zinc-blende Si0.5Ge0.5, substitutional C impurity at the Si site complexed with H in an interstitial position, chemically ordered alloy, total spin moment of 1 μ_B in the 0 charge state and 0 μ_B in the -1 charge state, with the -1 state in a metastable geometry by r²SCAN (remark: the same atoms are lower as another defect; this method missed its lab check) => acceptor ionization energy (0/-) 0.67 eV, (0/-) thermodynamic transition level below the conduction band edge 0.10 eV
iridium dioxide (IrO2) (P4_2/mnm, tetragonal), Sb diffusion via vacancies, substituting for Ir, as a complex with a vacant Ir site by RPBE on r2SCAN geometries (remark: the same calculation in r2SCAN missed its lab check; a structure wasn't relaxed in its final electronic state) => diffusion activation energy at constant vacancy concentration 3.97 eV
the reactant complex of the gas-phase protolysis Rh(EtCp)(cod) + HCOOH → Rh(HCOO)(cod) + EtCpH, singlet; EtCpH: 1-ethylcyclopentadiene, cod: 1,5-cyclooctadiene by ωB97X-D3(BJ) => entropy with respect to the infinitely separated reactants (298 K, 1 bar) -165.1 J/(mol K), sum of Hirshfeld atomic charges Σq over the fragment from reactant 1 0.04 e
CH3I(ads) → CH3(ads) + I(ads) on NiSi(010) (Ni/Si termination, b < a < c) by optB88-vdW//rev-vdW-DF2 (remark: not checked against measurements) => ΔE of reaction with adsorbates at infinite separation -1.77 eV
GaAl3P4 (P-43m), interstitial Na, an ordered alloy by r2SCAN with HSE06 band edges + a hydrogenic model with r2SCAN's band mass (remark: a lower state may be missing) => (+/0) thermodynamic transition level above the valence band edge 2.16 eV, donor ionization energy (+/0) 0.15 eV
baddeleyite (zirconium oxide), substitutional Au impurity at the Zr site, charge 0, spin 1/2, about C1 symmetry, nucleus: Zr with 7 O at 2.05 to 2.29 Å, 2.12 Å from the atom with the most spin by HSE06 (remark: this charge is never the stable one; the isotropic part lacks core polarization) => axial hyperfine parameter b of ⁹¹Zr (defined by A∥ = a + 2b) 0.68 MHz
amorphous InGaZnO4 of low density (4.75 g/cm³), O atom (bonded to 1 In and 2 Ga; to 2 Ga and 1 Zn without the defect; 2.61 Å from the defect) at an O vacancy holding two H (charge 0; as two H on metals; the missing O was bonded to 2 In, 1 Ga and 1 Zn; nearest metals In at 2.0 Å, Ga at 2.3 Å, Zn at 2.6 Å, In at 2.6 Å and Zn at 3.5 Å) by r²SCAN (remark: not checked against measurements; a learned potential made the glass; includes a lasting rearrangement of the glass; with the core hole its sign may differ) => initial-state O 1s core-level binding energy shift relative to the O average in the defect-free film 0.10 eV, O 1s binding energy shift in the initial-state approximation, relative to the same atom without the defect -0.41 eV
one Ni atom adsorbed on a monolayer of h-BN by rev-vdW-DF2 (remark: the same calculation in r2SCAN+rVV10 missed its lab check on barriers) => minimum activation energy for surface diffusion by hopping 0.409 eV